[r2SCAN+U] CuFeAu2O4 (space group P2/m) (remark: the magnetic order is undecided): maximum atomic magnetic moment μ_max = 3.97 Bohr magnetons, magnetization = 0.00 T, absolute spin polarisation at the Fermi level = 0.00 %, energy advantage of parallel spin alignment over the best alternative arrangement = -1 meV per magnetic atom
[r2SCAN] AgGaAl4S8 (space group F-43m): volume per atom = 18.6 A^3/atom
[r2SCAN+DMFT at 600 K with a fixed double counting, paramagnetic, with an assumed rate for phonons] Ni5Fe2Zr2 (space group C2/m), double counting: fixed, bands: r2scan, kelvin: 600: ρ_DMFT(600 K) = 101 uOhm cm
[r2SCAN] ordered ZnSiAs0.5P1.5 (space group C2): computed energy gap = 1.49 eV
[r2SCAN] CaFe2O4-type Ru2NaO4: net magnetic moment μ = 0.00 μB/atom
[r2SCAN] Ti3MnSe6 (space group R-3): net magnetic moment μ = 0.30 μB/atom
[HSE06] W4Nb3La7O30 (space group R3): formation energy per atom = -3.01 eV per atom
[r2SCAN] Ti2ScN3 (space group P-3m1), spin-orbit: if heavy: minimum over directions of the phonon-limited resistivity ρ at room temperature (r2SCAN, with SOC correction if any) = 24.11 uOhm cm, resistivity anisotropy ρ_max/ρ_min (r2SCAN, with any spin-orbit correction) = 1.55, electrical resistivity due to phonon scattering at 77 K in the Ziman approximation, using r2SCAN with any correction for spin-orbit interaction = 2.06 uOhm cm, r2SCAN phonon-limited temperature coefficient of resistivity α at room temperature with any correction for spin-orbit coupling = 0.448 % per K, τ_Drude (300 K, r2SCAN, SOC-corrected where applicable) = 6.8 fs, unscreened free-carrier plasma energy (r2SCAN meta-GGA, any SOC correction included) = 5.12 eV